LAK on r2SCAN geometries predicts that a Zn atom (bonded to 4 O; 2.45 Å from the defect) at interstitial H (charge +1; as a hydroxyl; nearest metals Zn at 2.4 Å, Zn at 2.5 Å, Zn at 2.5 Å, Zn at 2.5 Å and In at 2.6 Å) in amorphous indium zinc oxide with an atomic In:Zn ratio of 1:3 (remark: such values missed their lab check; a learned potential made the glass) has a ⁶⁷Zn C_Q of 16.0 MHz.
LAK on r2SCAN geometries predicts that a Zn atom (bonded to 4 O; 2.41 Å from the defect) at interstitial H (charge -1; as H on metal; nearest metals In at 2.0 Å, In at 2.0 Å, Zn at 2.4 Å, Zn at 2.9 Å and In at 3.1 Å) in InGaZnO4 in a low-density amorphous state at 5.53 g/cm³ (remark: such values missed their lab check; a learned potential made the glass; usually not the lowest form at this charge) has a ⁶⁷Zn C_Q of 22.9 MHz.
HSE06 on r2SCAN geometries gives a Zn atom (bonded to 3 O; to 4 O without the defect; 1.70 Å from the defect) at an O vacancy (charge 0; the missing O was bonded to 2 In and 2 Zn; nearest metals Zn at 1.7 Å, In at 2.0 Å, Zn at 2.3 Å, In at 2.5 Å and In at 3.2 Å) in a-InGaZnO (In:Ga:Zn = 3:1:2) (remark: such values missed their lab check; a learned potential made the glass; it may ionize in a larger cell) a ⁶⁷Zn C_Q of 20.2 MHz.
HSE06 on r2SCAN geometries gives a Zn atom (bonded to 4 O; 3.87 Å from the defect) at an O vacancy (charge +2; the missing O was bonded to 1 In and 3 Zn; nearest metals Zn at 2.0 Å, Zn at 2.0 Å, Zn at 2.3 Å, In at 2.4 Å and In at 3.3 Å) in amorphous In-Ga-Zn oxide (In:Ga:Zn = 1:1:2) (remark: such values missed their lab check; a learned potential made the glass; includes a lasting rearrangement of the glass) a ⁶⁷Zn C_Q of -23.8 MHz.
LAK on r2SCAN geometries predicts that a Zn atom (bonded to 4 O; 3.89 Å from the defect) at an O vacancy holding two H (charge 0; as two H on metals; the missing O was bonded to 3 In; nearest metals In at 1.9 Å, In at 2.2 Å, In at 2.3 Å, Zn at 2.9 Å and Zn at 3.2 Å) in a-InGaZnO (In:Ga:Zn = 4:2:3) (remark: such values missed their lab check; a learned potential made the glass) has a ⁶⁷Zn C_Q of 15.8 MHz.
r2SCAN predicts that a Zn atom (bonded to 3 O and 1 H; to 4 O without the defect; 1.71 Å from the defect) at an O vacancy holding two H (charge 0; as two H on metals; the missing O was bonded to 1 Ga and 2 Zn; nearest metals Zn at 1.8 Å, Zn at 1.9 Å, Ga at 2.4 Å, Zn at 3.3 Å and Ga at 3.3 Å) in a-InGaZnO (In:Ga:Zn = 1:1:4) (remark: such values missed their lab check; a learned potential made the glass) has a ⁶⁷Zn C_Q of -19.4 MHz and an electric field gradient asymmetry parameter of 0.56.
LAK on r2SCAN geometries gives a Zn atom (bonded to 4 O; 3.88 Å from the defect) at an O vacancy holding one H (charge -1; as H on metal; the missing O was bonded to 1 Ga and 3 Zn; nearest metals Zn at 1.4 Å, Zn at 1.4 Å, Zn at 1.6 Å, Zn at 3.4 Å and Zn at 3.4 Å) in a-InGaZnO (In:Ga:Zn = 1:3:6) (remark: such values missed their lab check; a learned potential made the glass; metals trap two of the electrons, and in HSE06 such forms are almost never as stable as charge +1) a ⁶⁷Zn C_Q of 19.3 MHz.
LAK on r2SCAN geometries predicts that a Zn atom (bonded to 4 O; 3.28 Å from the defect) at an O vacancy holding one H (charge +1; as H on metal; the missing O was bonded to 2 In and 2 Zn; nearest metals Zn at 2.0 Å, In at 2.2 Å, In at 2.2 Å, Zn at 2.5 Å and Zn at 3.5 Å) in a-InGaZnO (In:Ga:Zn = 2:1:1) (remark: such values missed their lab check; a learned potential made the glass) has a ⁶⁷Zn C_Q of 14.3 MHz.
r2SCAN gives a Zn atom (bonded to 4 O; 2.93 Å from the defect) at an O vacancy (charge 0; the missing O was bonded to 2 Ga and 1 Zn; nearest metals Ga at 1.6 Å, Ga at 1.6 Å, Zn at 2.9 Å, Zn at 3.4 Å and Zn at 3.4 Å) in amorphous gallium zinc oxide with an atomic Ga:Zn ratio of 1:2 (remark: such values missed their lab check; a learned potential made the glass; includes a lasting rearrangement of the glass) a ⁶⁷Zn C_Q of 10.6 MHz and an electric field gradient asymmetry parameter of 0.48.
HSE06 on r2SCAN geometries predicts that a Zn atom (bonded to 4 O at 1.88 to 2.30 Å) in amorphous indium zinc oxide with an atomic In:Zn ratio of 1:1 (defect-free, melt-quenched sample 2) (remark: such values missed their lab check; a learned potential made the glass) has a ⁶⁷Zn C_Q of 30.7 MHz.
LAK on r2SCAN geometries predicts that a Zn atom (bonded to 5 O; to 4 O without the defect; 2.52 Å from the defect) at interstitial H (charge -1; as a hydroxyl; nearest metals Zn at 2.5 Å, In at 2.7 Å, Ga at 2.7 Å, Ga at 2.9 Å and Ga at 3.0 Å) in a-InGaZnO (In:Ga:Zn = 2:1:2) (remark: such values missed their lab check; a learned potential made the glass; it may ionize in a larger cell; metals trap two of the electrons, and in HSE06 such forms are almost never as stable as charge +1; includes a lasting rearrangement of the glass) has a ⁶⁷Zn C_Q of -16.8 MHz.
LAK on r2SCAN geometries predicts that a Zn atom (bonded to 4 O at 1.88 to 2.08 Å) in amorphous gallium zinc oxide with an atomic Ga:Zn ratio of 1:1 (defect-free, melt-quenched sample 1) (remark: such values missed their lab check; a learned potential made the glass) has a ⁶⁷Zn C_Q of 38.1 MHz.